Computed values

When Be3Pd2Si (#194) is calculated with DFT (r2SCAN), the net magnetic moment μ is 0.00 μ_B/atom.
When Sb2Te (#164) is calculated with r2SCAN+D4, the net magnetic moment μ is 0.00 μ_B/atom.
We ran DFT (r2SCAN) on GaZr3B (#221) and found that its net magnetic moment μ is 0.00 μ_B/atom.
We ran DFT (r2SCAN) on SnAs3 (#58) and found that its net magnetic moment μ is 0.00 μ_B/atom.
We ran DFT (r2SCAN) on TmBN2 (R-3m) (remark: 4f moments left out) and found that its net magnetic moment μ is 0.00 μ_B/atom.
We ran r2SCAN+rVV10 on Y2LaSr2Se4I2 (#107) (remark: the magnetic order is undecided) and found that its net magnetic moment μ is 0.03 μ_B/atom.
When BiCd2SbI4 (R3m) is calculated with r2SCAN+rVV10, the net magnetic moment μ is 0.00 μ_B/atom.
We ran r2SCAN+U on MgCu3O4 (#84) and found that its net magnetic moment μ is 0.00 μ_B/atom.